Calculated properties

Q: What does PET-OMat-S (machine-learned potential) give for zinc-blende tin carbide?
A: The Hill shear modulus is 87.62 GPa, the E_VRH is 211.0 GPa, the elastic tensor component C11 is 198.3 GPa, the elastic tensor component C12 is 79.01 GPa, the elastic tensor component C44 is 113.4 GPa and the Poisson's ratio ν_H in the Hill approximation is 0.204.

Q: What does PBE+D3(BJ) give for Cu2TiP2Cl2 [Fmm2] (on the lattice of Cu2SiP2Cl2)?
A: The theoretical bandgap is 0.18 eV.

Q: What does GGA-PBEsol give for simple cubic tin?
A: The near-Fermi-level density of states (DOS, window half-width ≈ 0.4 eV) is 0.550 states/eV per atom and the Γ-point frequency of the computational cell's topmost phonon branch is 118.2 1/cm.

Q: What does GGA-PBEsol give for Ba2ZrTiO6 [Fm-3m] (remark: doubtful)?
A: The m_h* (harmonic average over directions) is 1.194 m_e.